DFT results

Au₃Ga₆Sr₂ in No. 157 / HSE06 hybrid DFT / average DOS within approximately ±0.4 eV of the Fermi level: 0.353 states/eV per atom
Cd₂S₃Se₃Zn₄ in No. 156, neutral interstitial Zn (Znᵢ), 48-atom supercell / HSE06 hybrid DFT / calculated widest band gap in the vicinity of the Fermi level: 0.463 eV / calculated highest occupied to lowest unoccupied eigenvalue gap: 0.000 eV / largest local magnetic moment (spin contribution): 0.001 μ_B
Ga₃In₄N₇ in No. 119, N-site C (CN) (site 1 of 4), 7.14% C-doped / OFR2 (remark: doubtful) / M_tot per cell: 0.248 μ_B / largest local magnetic moment (spin contribution): 0.088 μ_B
Sc2TiZn3 in P4/mmm, (110) surface, 9.1 Å film / HSE06 hybrid DFT / average DOS within approximately ±0.2 eV of the Fermi level: 0.877 states/eV per atom
ordered SrS₀.₈Se₀.₂ in No. 12, (100)-oriented surface, d_slab = 18.4 Å / r²SCAN+D3(BJ)-ATM / surface energy σ: 1.34 J m⁻²
Ba4InO in I41/a, (001) surface, 9.0 Å film / vdW-DF / average DOS within approximately ±0.2 eV of the Fermi level: 1.064 states/eV per atom
O₆PbSnTi₂ in No. 107 / MACE-MPA-0 (machine-learned potential) / bulk modulus: 69 GPa
Sb₆Y₅Zr in No. 12, (010)-oriented surface, d_slab = 6.4 Å / HSE06 hybrid DFT / WF: 3.50 eV
ordered Mg₀.₂₅Zn₀.₇₅Te in No. 156, (11-20)-oriented surface, d_slab = 4.3 Å / HSE06 hybrid DFT / surface energy σ: 0.21 J m⁻²
Al₂Co₃Mn in No. 123 / GGA-PBEsol / softest optical mode frequency at q = 0 (negative if unstable): 161.3 1/cm
Al₅Ga₄Zn in No. 10, (110)-oriented surface, d_slab = 6.1 Å / HSE06 hybrid DFT (remark: doubtful) / average DOS within approximately ±0.2 eV of the Fermi level: 0.352 states/eV per atom
Mo2S3Te in Pmc21, sheet, 2 layers / TASK (remark: doubtful) / E_vac − E_VBM: 6.05 eV
At₄Au₂Zn in No. 121 / HSEsol / calculated minimum direct band gap: 0.890 eV
Pd₃Te₂ in No. 155 / r2SCAN meta-GGA / atomic volume: 21.5 Å^3/atom
Ge₂HfN₈Si₃ in No. 166, neutral Si antisite on the Ge site (SiGe), 28-atom supercell, referenced to the pure elements / AM05 (remark: doubtful: it includes the strain energy of another functional's geometry) / ΔEf: -1.84 eV
Ca₂CuNi in No. 160 / r2SCAN meta-GGA / atomic volume: 25.7 Å^3/atom
Ge₄SeSn₂Te₅ in No. 1, neutral Sn vacancy defect (VSn) (next to 1 Se and 5 Te), 24-atom supercell, referenced to the pure elements / GGA-PBEsol / ΔEf: 0.71 eV
dhcp iron monohydride in No. 194, (11-20)-oriented surface, d_slab = 5.2 Å / r2SCAN meta-GGA / average DOS within approximately ±0.2 eV of the Fermi level: 0.368 states/eV per atom / spin polarisation in the vicinity of the Fermi level: -56.16 % / largest local magnetic moment (spin contribution): 2.702 μ_B
Ag₃F₂Se in No. 71, (010)-oriented surface, d_slab = 5.2 Å / TM / average DOS within approximately ±0.2 eV of the Fermi level: 0.261 states/eV per atom
WCl3Br in C2/m, Te substituting for Br, 1 in 6 / rVV10 / cell length a: 12.02 Å / cell length b: 6.748 Å / unit-cell parameter c: 8.041 Å / mean dopant-site bond length (CN = 2): 2.759 Å / relative change in volume per atom: 0.662 %
In₃MgSr in No. 119, (100)-oriented surface, d_slab = 9.3 Å / SCAN+rVV10 (remark: doubtful) / average DOS within approximately ±0.2 eV of the Fermi level: 0.433 states/eV per atom
La₂PdPtSi₂ in No. 7 / r2SCAN meta-GGA / atomic volume: 22.3 Å^3/atom
In₃N₆Sc₂Y in No. 47, N-site P (PN) (next to 2 In and 4 Sc), substitution level 1/12 / r2SCAN meta-GGA / substitutional energy: 2.23 eV
α-zinc orthovanadate, vanadium-site Bi (Bi(V)), substitution level 1/4 / r2SCAN meta-GGA / cell length a: 6.133 Å / cell length b: 11.73 Å / unit-cell parameter c: 8.334 Å / mean dopant-site bond length (CN = 4): 2.012 Å / relative change in volume per atom: 4.127 %